Computed values

- W vacancy on Si-terminated W5Si3-type W5Si3(110), top atoms shifted to the lowest form found in the cut's own cell: RPBE (remark: the same calculation in r2SCAN missed its lab check on pure metals' adatoms; a lower path may exist) hopping barrier across [001] 4.28 eV, Q⊥ (E_f + Em) for diffusion perpendicular to [001], stoichiometric crystal at 300 °C 5.76 eV
- diamond (C), vacancy-assisted diffusion of substitutional As on C sites, path: the lowest for long-range travel, charge -1: HSE (remark: depends on the cell's size) activation energy for migration 8.83 eV
- wurtzite AlN (space group P63mc), S hopping between interstitial positions, path: the lowest for long-range travel within one plane, charge -2: r²SCAN (remark: depends on the cell's size; not checked against measurements) activation energy for migration 1.19 eV
- WN (space group Pm-3m), Al migration by the interstitial mechanism: HSE06 on r2SCAN geometries (remark: not checked against measurements; a structure wasn't relaxed in its final electronic state; a hybrid on so coarse a k-mesh is unreliable in a metal) migration barrier in all three dimensions 7.60 eV
- NbC (space group Fm-3m), Co hopping between interstitial positions: HSE06 on r2SCAN geometries (remark: not checked against measurements; sensitive to the numerical settings; a hybrid on so coarse a k-mesh is unreliable in a metal) migration barrier in all three dimensions 2.46 eV
- fcc Rh, vacancy-assisted diffusion of substitutional Ti on Rh sites, path: the lowest for long-range travel: r²SCAN activation energy for migration 1.82 eV
- Al3Zr (space group I4/mmm), Zr self-interstitial, D023 structure: r²SCAN (remark: this method missed its lab check on diffusion in compounds; its lowest form is Zr on Al's site plus Al interstitial; a lower path may exist) migration barrier along c 4.53 eV, activation energy for diffusion along c (formation + migration), stoichiometric crystal at 300 °C 8.21 eV, transition-state energy for migration along the c axis, referenced to the unreconstructed defect 4.51 eV
- diffusion of the interstitial C along the Σ5 (310)[001] symmetric tilt grain boundary in CsCl-type RhAl: RPBE (remark: not checked against measurements) energy barrier to migration along [001] 0.58 eV, energy barrier to migration along [1-30] 1.82 eV, lowest activation energy for migration along the boundary minus that in the bulk 0.11 eV, migration barrier in the easiest direction minus the bulk's, plus the segregation energy -2.41 eV
- Al adatom on the CsCl-type NiAl(111) surface with Al termination, ideal cut, lowest-energy termination: GGA-PBEsol (remark: the same calculation in r2SCAN missed its lab check on pure metals' adatoms; this ideal face wouldn't be stable in equilibrium) hopping barrier 0.68 eV, activation energy Q for diffusion, formation plus migration, at exact stoichiometry and 300 °C 1.17 eV
- Au adatom on Al-terminated fluorite AuAl2(111), ideal cut, lowest-energy termination: GGA-PBEsol (remark: the same calculation in r2SCAN missed its lab check on pure metals' adatoms; this ideal face wouldn't be stable in equilibrium) hopping barrier 1.00 eV, activation energy Q for diffusion, formation plus migration, at exact stoichiometry and 300 °C 1.29 eV
- Al surface vacancy on C15 Al2Sc(111) (Al-terminated), ideal cut, lowest-energy termination: RPBE (remark: the same calculation in r2SCAN missed its lab check on pure metals' adatoms) hopping barrier 0.53 eV, activation energy Q for diffusion, formation plus migration, at exact stoichiometry and 300 °C 1.42 eV
- diffusion of the Sc vacancy in bulk Al3Sc: RPBE (remark: the same calculation in r2SCAN missed its lab check) diffusion barrier 3.23 eV
- Ni adatom on Ni/Si-terminated fluorite NiSi2(110), ideal cut: r²SCAN (remark: this method missed its lab check on pure metals' adatoms; this ideal face wouldn't be stable in equilibrium) migration energy barrier in the [-110] direction 1.21 eV
- zincblende GaAs, vacancy-assisted diffusion of substitutional Al on Ga sites, path: the lowest for long-range travel, charge -3: r²SCAN activation energy for migration 2.02 eV
- V2AlC (space group P63/mmc), Cu hopping between interstitial positions: PBEsol on r2SCAN geometries (remark: not checked against measurements) migration energy in the (001) plane 0.72 eV, upper bound on the barrier to 3D long-range migration, Em 7.15 eV, highest saddle-point energy along the Cu diffusion path relative to bulk Cu 2.81 eV
- Ti (space group P63/mmc), Ag hopping between interstitial positions: r²SCAN (remark: not checked against measurements; activation energies built on it missed their lab check) migration energy in the (001) plane 0.63 eV, activation energy for migration as a true interstitial, with no stop on a host atom's site 0.28 eV